1. Th3P4-type La3Se4: DFT-PBE compressional wave velocity v_p 3.88 km/s, shear wave velocity 1.94 km/s, T_Debye 216 K [experiment: Debye temperature 195 K (calorimetric)]
2. CsCl-type RuGa: PBE0 magnetization M 0.00 Bohr magnetons per atom
3. CsCl-type TlCl: DFT-PBEsol orientation-averaged shear modulus G 11.7 GPa, effective isotropic Young modulus Y 31.0 GPa, isotropic Poisson's ratio 0.328, single-crystal elastic constant C11 47.7 GPa, single-crystal elastic constant C12 21.3 GPa, single-crystal elastic constant C13 21.3 GPa [experiment: shear modulus 9.43 GPa (CsCl type, 298 K, Hill average from single-crystal constants, ultrasonic pulse), Young's modulus 24 GPa, Poisson's ratio 0.33, C11 40.15 GPa (cubic, single crystal, 298 K), C12 15.5 GPa (single crystal)]
4. wurtzite CdS: DFT-PBEsol K_0 61 GPa [experiment: bulk modulus 59 GPa]